When ZnSc12N13 in I4/m (element: Sc) is calculated with r2SCAN, with a core hole, the mean E_B(Sc 2p3/2) with the core hole included is 397.86 eV and the largest Sc 2p3/2 core-level shift between any two sites is 0.12 eV.